## 1T-SnS2 (monolayer, free-standing), defect: Sb adatom
r2SCAN+rVV10+SOC results
remark: depends on the cell's size; a carrier spreads over the cell; such values missed their lab check
ε(0/+1) − Ev: 1.52 eV
Ec − ε(0/+1): 0.44 eV
ε(+1/0) vs. vacuum: -5.59 eV

## amorphous In-Ga oxide (In:Ga = 3:1), O atom (bonded to 1 In and 2 Ga; 2.49 Å from the defect) at interstitial H (charge +1; as a hydroxyl; nearest metals In at 2.6 Å, In at 2.6 Å, Ga at 2.8 Å, In at 2.8 Å and In at 3.2 Å)
HSE06 on r2SCAN geometries results
remark: such values missed their lab check; a learned potential made the glass; includes a lasting rearrangement of the glass
¹⁷O NMR quadrupolar coupling parameter C_Q: 6.00 MHz

## Cl/Ge(111), reaction GeH4(g) + Cl* → H* + GeH3Cl(g) (exchange with a surface group; the two bonds swap partners) at a surface Ge atom, cell cross-section 1.25 nm² parallel to the surface
HSE06-D3(BJ)//r2SCAN+rVV10 results
remark: not checked against measurements
activation barrier relative to the adsorbed state: 1.79 eV
transition-state energy relative to the separated reactants: 1.60 eV
activation energy of the reverse reaction starting from the adsorbed products: 1.92 eV
effective energy barrier including the desorption step (largest climb from any state to any later state): 1.79 eV

## cubic Mo (space group Im-3m), kink in the [1-11]-oriented step on the (110) surface, non-reconstructed (11 7 -2) vicinal model, 7.2 Å between kinks, 8.6 Å terraces, Mo site with CN = 11 for r_cut = 3.25 Å
PBEsol results
outward relaxation perpendicular to the vicinal surface relative to the bulk-terminated position: -0.02 angstrom
average bond length change relative to bulk: -0.6 %
εd − EF (occupied states only): -2.29 eV

## dissociation of adsorbed SiCl into adsorbed Cl and Si on the Si-terminated PtSi(011) surface (lattice parameters b < a < c)
harmonic transition-state theory on optB88-vdW//rev-vdW-DF2 results
remark: the same calculation in rev-vdW-DF2 missed its lab check on barriers
lg(k_fwd/s⁻¹) at 200 °C: 8.8
lg(k_fwd/s⁻¹) at 300 °C: 9.4
lg(k_fwd/s⁻¹) at 400 °C: 9.9
base-10 logarithm of the per-site reverse rate constant in s⁻¹ at 300 °C and unit coverages: 7.3

## wurtzite GaN with Yb on 4.17% of the cation sites, stress-free, one quasi-random Ga46Yb2N48 cell, single domain
r2SCAN+rVV10 results
remark: not checked against measurements
piezoelectric stress constant e33: 0.89 C m⁻²
piezoelectric stress constant e31: -0.46 C m⁻²
piezoelectric stress constant e15: -0.32 C m⁻²
substrate-clamped piezoelectric coefficient (e31,f): -0.71 C m⁻²

## OSG network (SiCOH) of composition Si22C22O33H66 with as many CH3 groups as silicon atoms, reaction Si-O + HCl → Si-Cl + H-O of one molecule with one Si-O bond, one representative site, d(Si–O) = 1.63 Å, ∠Si–O–Si = 133°, attacked Si bound to 3 O + 1 C, leaving O to 2 Si
rev-vdW-DF2 on r2SCAN+rVV10 geometries results
remark: barely checked against measurements; the glass is a bond-switching model; probably about 0.2 eV too low, to judge by coupled cluster on molecules
saddle-point energy (isolated molecule + pristine glass taken as zero): 1.20 eV
energy barrier relative to the most stable pre-reaction complex at the bond: 1.21 eV

## beta-Si3N4, Fe_{i}, overall spin moment 3 μB when the defect charge is +1, 2 μB when it is 0
r2SCAN results
remark: this method missed its lab check
ε(0/+1) − Ev: 3.63 eV
Ec − ε(0/+1): 1.36 eV

## bixbyite In2O3 (space group Ia-3), Ga on In's site, charge +1, spin 1/2, on the In site with 6 O at a mean 2.18 Å, about C1 symmetry, nucleus: In with 6 O at 2.12 to 2.23 Å, 2.23 Å from the atom with the most spin
PBEsol on HSE06 geometries results
remark: the isotropic part lacks core polarization
isotropic hyperfine coupling constant a_iso for ¹¹⁵In: -119 MHz
b(¹¹⁵In) (A∥ = a + 2b): -1.98 MHz

## AlAs (space group F-43m), in tension along [110], other stresses relaxed
r2SCAN results
true stress at 15% elongation: 12.4 GPa
true stress at 17.5% elongation: 13.5 GPa
true stress at 20% elongation: 14.4 GPa
true stress at 22.5% elongation: 15.1 GPa
true stress at 25% elongation: 15.6 GPa
true stress at 27.5% elongation: 15.7 GPa

## C penetration into RhAl(110) (Al/Rh termination), C at 1.3 at./nm², from its strongest binding site on the surface to its strongest within 2.15 Å below it
BEEF-vdW + harmonic transition-state theory on rescaled rev-vdW-DF2 geometries and vibrations results
remark: not checked against measurements; a lower route may have been missed
log10 of the rate coefficient in 1/s at 200 °C: 1.2
log10 of the rate coefficient in 1/s at 300 °C: 3.2
log10 of the rate coefficient in 1/s at 400 °C: 4.6

## SiFI3(ads) → SiFI2(ads) + I(ads) on Si-terminated tetragonal MoSi2(112)
harmonic transition-state theory on optB88-vdW//rev-vdW-DF2 results
remark: the same calculation in rev-vdW-DF2 missed its lab check on barriers; an adsorbate has partly split
lg(k_fwd/s⁻¹) at 200 °C: 11.8
lg(k_fwd/s⁻¹) at 300 °C: 11.9
lg(k_fwd/s⁻¹) at 400 °C: 11.9

## wurtzite AlN alloyed with Ca and Zr at 8.33% and 8.33% of the cation sites, respectively, (0001)-oriented film at +3% biaxial strain, single Al40Ca4Zr4N48 special quasirandom structure
PBEsol results
remark: not checked against measurements
ε⊥(0) relative to c at fixed strain: 10.15
static dielectric constant along c at fixed strain: 13.52

## the reaction SiN* → N* + Si* on Si-terminated TaSi2(10-12)
harmonic transition-state theory on optB88-vdW//rev-vdW-DF2 results
remark: the same calculation in rev-vdW-DF2 missed its lab check on barriers
lg(k_fwd/s⁻¹) at 200 °C: 2.2
lg(k_fwd/s⁻¹) at 300 °C: 4.0
lg(k_fwd/s⁻¹) at 400 °C: 5.3

## bare TiN(100), bis(cyclopentadienyl)ruthenium adsorbed on a full inhibitor layer of pyridine (bound by pyridine → C5H4N* + ½ H2; 4.5 per nm²), 1.78 nm² cell
transition-state theory on r2SCAN+rVV10 results
remark: not checked against measurements; with estimated vibrations
activation energy of non-dissociative desorption at 250 °C (Arrhenius): 0.51 eV
log10 of the attempt frequency for molecular desorption in s⁻¹ at 250 °C: 16.3
log10 of the molecular desorption rate constant in s⁻¹ at 150 °C: 10.2
log10 of the molecular desorption rate constant in s⁻¹ at 250 °C: 11.4
log10 of the molecular desorption rate constant in s⁻¹ at 350 °C: 12.1

## hafnon (HfSiO4), H_{i}-F_{O} associate, charge 0, C1 symmetry, local vibrational mode: the highest of 4, mainly a stretch of Si-H
PBEsol at r2SCAN's lattice results
harmonic vibrational frequency (96-site supercell, single k-point): 2213 1/cm